Formula & System & Theory & Remark & Result \\
\hline
a-InZnO (In:Zn = 1:5) & O atom (bonded to 2 In and 1 Zn; 3.34 Å from the defect) at two interstitial H from a split H2 (charge 0; as one H on metal and a hydroxyl; the metals nearest to either H are Zn at 1.7 Å, Zn at 1.7 Å, Zn at 2.3 Å, Zn at 2.4 Å and Zn at 2.6 Å) & r2SCAN & not checked against measurements; a learned potential made the glass; with the core hole its sign may differ & initial-state O 1s binding-energy shift (relative to its element's mean in the defect-free film) -0.19 eV; initial-state O 1s binding-energy shift (relative to the same atom without the defect) 0.09 eV \\
interstitial Co in amorphous Y$_2$O$_3$ & charge 0 e, most stable site in each amorphous cell, cell-averaged & DD-PBE0 on r2SCAN geometries & not checked against measurements; a learned potential made the glass; the glass settled further in some cells & solution energy (against a free Co atom) -1.86 eV \\
diffusion of the Ta vacancy along the Σ13 (31-40) twin boundary in WC-type TaN & - & PBEsol & not checked against measurements & segregation energy from the same defect in bulk TaN (negative if bound) -0.91 eV \\
bare h-La$_2$O$_3$(0001) slab & reaction La* + BF3(g) → [1 B in La's place]* + LaF3(g) at a top La atom (originally bonded to 6 O), surface unit cell of 1.20 nm² & ωB97M-V//r2SCAN+rVV10 & not checked against measurements & reaction energy of the conversion 1.90 eV \\